Crystal & Symmetry & Functional & Remark & Highest zone-center phonon frequency [cm⁻¹] \\
\hline
trigonal Sc₂BiLaO₆ & P3m1 & SevenNet-l3i5 (machine-learned potential) & without LO-TO splitting & 578 \\